At the r²SCAN level, H in an interstitial position (H_i) in ZrTa4C5 (I4/m) shows a single-atom hydrogen binding energy in the host of -1.79 eV, a lattice volume expansion due to a single hydrogen interstitial of 3.9 Å^3 and a M_tot(host cell + one H atom) − M_tot(host cell) of 0.00 Bohr magnetons.

According to r²SCAN, H in an interstitial position (H_i) in Tb2Ni2Al (Immm) (remark: 4f moments left out) has a single-atom hydrogen binding energy in the host of 0.40 eV, a lattice volume expansion due to a single hydrogen interstitial of 3.9 Å^3 and a M_tot(host cell + one H atom) − M_tot(host cell) of 0.00 Bohr magnetons.

At the r²SCAN level, interstitial H in Gd5Pt2Sb (I4/mcm) shows a single-atom hydrogen binding energy in the host of 0.96 eV, a lattice volume expansion due to a single hydrogen interstitial of 1.1 Å^3 and a M_tot(host cell + one H atom) − M_tot(host cell) of -0.81 Bohr magnetons.

At the r²SCAN level, H in an interstitial position (H_i) in Rh3Ge7 (Im-3m) shows a single-atom hydrogen binding energy in the host of -0.99 eV, a lattice volume expansion due to a single hydrogen interstitial of 6.4 Å^3 and a M_tot(host cell + one H atom) − M_tot(host cell) of 0.00 Bohr magnetons.

According to LDA, H in an interstitial position (H_i) in LuRe2BC (Cmcm) has a single-atom hydrogen binding energy in the host of -0.53 eV, a lattice volume expansion due to a single hydrogen interstitial of 1.9 Å^3 and a M_tot(host cell + one H atom) − M_tot(host cell) of 0.00 Bohr magnetons.

At the r²SCAN level, interstitial H in Cu2Al4Te7 (C2) shows a single-atom hydrogen binding energy in the host of -1.18 eV, a lattice volume expansion due to a single hydrogen interstitial of -7.5 Å^3 and a M_tot(host cell + one H atom) − M_tot(host cell) of 0.00 Bohr magnetons.

At the r²SCAN level, interstitial H in Ca3(BO3)2 (R-3c) shows a single-atom hydrogen binding energy in the host of -2.56 eV, a lattice volume expansion due to a single hydrogen interstitial of 5.9 Å^3 and a M_tot(host cell + one H atom) − M_tot(host cell) of 1 Bohr magnetons.

According to r²SCAN, H in an interstitial position (H_i) in CaCu5-type YCu5 has a single-atom hydrogen binding energy in the host of 0.08 eV, a lattice volume expansion due to a single hydrogen interstitial of 1.8 Å^3 and a M_tot(host cell + one H atom) − M_tot(host cell) of 0.00 Bohr magnetons.